DFT results

Crystal; Symmetry; System; Theory; Remark; Result
[MoO₂(C₃H₂O₄)(OH)(H₂O)]− in water; -; "octahedral, singlet, ligand bound by 2 carboxyl O; ligand, in any protonation state: malonate"; B3LYP-D4/C-PCM with 12 explicit outer waters; -; "average Mo–O(carboxyl) bond length 2.119 Å; Mo–oxo bond length (avg.) 1.706 Å; mean Mo–OH bond distance 1.911 Å; average Mo–O distance to the coordinated water molecules 2.346 Å; number of hydrogen bonds donated to outer-sphere water molecules 3; number of H-bonds accepted by the solute from the outer waters 7"
dissociation of adsorbed Co(PF₂) into adsorbed Co and adsorbed PF₂ on the mixed Al/Co-terminated CoAl(110) surface; -; -; r2SCAN+rVV10//rev-vdW-DF2; "this method puts whole depositions too far uphill; the energy of spin polarization is rev-vdW-DF2's; the program warned about an electronic state; the slab's lower magnetic state isn't used"; energy change of the surface reaction, each species adsorbed on its own -0.52 eV
[PbF₂(H₂O)](aq); -; distorted trigonal pyramidal, singlet; ωB97M-V/SMD//B3LYP-D4 with no outer waters; -; "Pb–F Wiberg bond index 0.44; Pb–O(water) Wiberg bond order 0.23"
I_Al defect 2.7 Å beneath the Al-terminated (110) surface of γ-TiAl; -; Miller indices in the 4-atom cell setting; BEEF-vdW on rescaled rev-vdW-DF2 geometries; the same calculation in rev-vdW-DF2 missed its lab check on pure metals; "incorporation energy of I in place of Al (I supplied by gaseous HI minus ½ H₂, displaced atom going to crystalline Al) 2.65 eV; impurity segregation energy, E(this site) − E(same site type 5.5 Å deep) 0.01 eV"
titanium trialuminide (TiAl₃); I4/mmm, #139; In_Ti center; PBEsol on r2SCAN geometries; not checked against measurements; In impurity formation energy, referenced to bulk In and bulk Ti 2.94 eV
gas-phase dissociative electron attachment e⁻ + InH3(NHMe2) → InH2(NHMe2)⁻ (as loosely held pieces) + H; -; -; ωB97M-V//ωB97X-D3(BJ); not checked against measurements; thermodynamic threshold energy at 0 K 2.28 eV
splitting of Ta(CH₃)₂Cl₂* into Ta(CH₃)Cl₂* and CH₃* on the Al₃Ta(110) surface with aluminum as the outermost layer; -; -; harmonic transition-state theory on optB88-vdW//rev-vdW-DF2; the same calculation in rev-vdW-DF2 missed its lab check on barriers; "decadic logarithm of the forward rate coefficient in s⁻¹ at 200 °C 7.6; decadic logarithm of the forward rate coefficient in s⁻¹ at 300 °C 8.6; decadic logarithm of the forward rate coefficient in s⁻¹ at 400 °C 9.3; 300 °C reverse rate constant per site at unit coverages, log10(k/s⁻¹) 7.8"
Rh(CH₃)(PF₃)₂(ads) → Rh(PF₃)₂(ads) + CH₃(ads) on Rh(211); -; -; r2SCAN+rVV10//rev-vdW-DF2; "the same calculation in rev-vdW-DF2 missed its lab check; the slab's lower magnetic state isn't used"; activation energy (E_a) relative to the adsorbed reactant state 0.08 eV